Rh2AgGa2 (space group P4/mbm), (100) surface, 3.5 Å film by optPBE-vdW -> density of states within about 0.2 eV of the Fermi energy 0.449 states/eV per atom
Y3IrPd2Al3 (space group P-62m), (10-10) surface, 12.1 Å film by HISS -> density of states within about 0.2 eV of the Fermi energy 0.546 states/eV per atom
HfTa4C5 (space group I4/m), (110) surface, 10.0 Å film by LDA -> density of states within about 0.2 eV of the Fermi energy 0.356 states/eV per atom
MoCo3Si5 (space group P3m1), (11-20) surface, 7.5 Å film by PBEsol -> density of states within about 0.2 eV of the Fermi energy 0.515 states/eV per atom
Pd₂NiAu₃Sn₆ (100) (space group No. 12), 10.8 Å thin film by PBEsol -> density of states within about 0.2 eV of the Fermi energy 0.511 states/eV per atom
Fe₅Co₃PdNi (110) (space group No. 99), 5.7 Å thin film by HSE06 -> density of states within about 0.2 eV of the Fermi energy 0.231 states/eV per atom, electron spin polarization in an energy window around E_F 1.22 %, largest atomic spin magnetic moment 3.396 Bohr magnetons
SrRhCoAs2 (space group I-4m2), (100) surface, 5.9 Å film by PBEsol -> density of states within about 0.2 eV of the Fermi energy 0.698 states/eV per atom
YNi2Sb2 (space group P4/nmm) by LDA -> density of states within about 0.2 eV of the Fermi energy 0.427 states/eV per atom
Mo₂AsS₂ (010) (space group No. 11), 4.7 Å thin film by r2SCAN -> density of states within about 0.2 eV of the Fermi energy 0.498 states/eV per atom
La₂Ni₃ (space group No. 64) by PBEsol -> density of states within about 0.2 eV of the Fermi energy 0.850 states/eV per atom
AuAgSn₂ (space group No. 11) by vdW-DF3-opt2 -> density of states within about 0.2 eV of the Fermi energy 0.434 states/eV per atom
YAu₄Sn (101) (space group No. 123), 13.5 Å thin film by r2SCAN+SOC -> density of states within about 0.2 eV of the Fermi energy 0.373 states/eV per atom